Q: What does PBEsol give for LuPdGe (#44) (r²SCAN meta-GGA geometry, axes labelled b, c, a from longest to shortest)?
A: The areal ballistic conductance for transport normal to the (001) plane is 0.209 ×10¹⁵ S/m², the areal ballistic conductance for transport normal to the (100) plane is 0.404 ×10¹⁵ S/m², the areal ballistic conductance for transport normal to the (010) plane is 0.204 ×10¹⁵ S/m², the areal ballistic conductance for transport normal to the (110) plane is 0.399 ×10¹⁵ S/m², the areal ballistic conductance for transport normal to the (101) plane is 0.368 ×10¹⁵ S/m² and the areal ballistic conductance for transport normal to the (011) plane is 0.209 ×10¹⁵ S/m².

Task: estimate the PBEsol result for CaCu9Cd2 (#127) (structure optimized with r2SCAN).
Answer: areal ballistic conductance for transport normal to the (001) plane 0.597 ×10¹⁵ S/m², areal ballistic conductance for transport normal to the (100) plane 0.708 ×10¹⁵ S/m², areal ballistic conductance for transport normal to the (110) plane 0.689 ×10¹⁵ S/m², areal ballistic conductance for transport normal to the (101) plane 0.634 ×10¹⁵ S/m² and areal ballistic conductance for transport normal to the (111) plane 0.664 ×10¹⁵ S/m²

Q: What does PBEsol give for LiIr3 (Imm2) (remark: not checked against measurements)?
A: The areal ballistic conductance for transport normal to the (111) plane is 1.11 ×10¹⁵ S/m² and the orientation-averaged ballistic conductance per unit area is 0.980 ×10¹⁵ S/m².

Q: What does TASK give for LuCu2 (Imma) (remark: not checked against measurements)?
A: The areal ballistic conductance for transport normal to the (001) plane is 0.572 ×10¹⁵ S/m², the areal ballistic conductance for transport normal to the (100) plane is 0.808 ×10¹⁵ S/m², the areal ballistic conductance for transport normal to the (010) plane is 0.557 ×10¹⁵ S/m², the areal ballistic conductance for transport normal to the (110) plane is 0.796 ×10¹⁵ S/m², the areal ballistic conductance for transport normal to the (101) plane is 0.753 ×10¹⁵ S/m² and the areal ballistic conductance for transport normal to the (011) plane is 0.571 ×10¹⁵ S/m².

Q: What does r2SCAN give for YPt2Si2 (#139) (remark: not checked against measurements; the lattice has imaginary phonons at 295 K in one or more functionals)?
A: The areal ballistic conductance for transport normal to the (001) plane is 0.730 ×10¹⁵ S/m², the areal ballistic conductance for transport normal to the (100) plane is 0.617 ×10¹⁵ S/m², the areal ballistic conductance for transport normal to the (110) plane is 0.601 ×10¹⁵ S/m², the areal ballistic conductance for transport normal to the (101) plane is 0.653 ×10¹⁵ S/m², the areal ballistic conductance for transport normal to the (111) plane is 0.622 ×10¹⁵ S/m² and the orientation-averaged ballistic conductance per unit area is 0.669 ×10¹⁵ S/m².

Task: estimate the HSE06 result for Ni3Sn4 (#12) (remark: not checked against measurements).
Answer: areal ballistic conductance for transport normal to the (111) plane 0.579 ×10¹⁵ S/m² and orientation-averaged ballistic conductance per unit area 0.538 ×10¹⁵ S/m²

Task: estimate the HSE06 result for YCoGe2 (#63) (remark: not checked against measurements; this method has a lower state, which isn't used).
Answer: areal ballistic conductance for transport normal to the (001) plane 0.704 ×10¹⁵ S/m², areal ballistic conductance for transport normal to the (100) plane 0.593 ×10¹⁵ S/m², areal ballistic conductance for transport normal to the (010) plane 0.293 ×10¹⁵ S/m², areal ballistic conductance for transport normal to the (110) plane 0.582 ×10¹⁵ S/m², areal ballistic conductance for transport normal to the (101) plane 0.647 ×10¹⁵ S/m² and areal ballistic conductance for transport normal to the (011) plane 0.687 ×10¹⁵ S/m²